DFT results

At the r²SCAN level, rubidium superoxide (space group Immm) shows a ⟨V_Bader⟩(Rb) of 25.4 Å3 and a ⟨V_Bader⟩(O) of 16.8 Å3.
At the r2SCAN+rVV10 level, alpha-polonium shows a B0 of 53 GPa.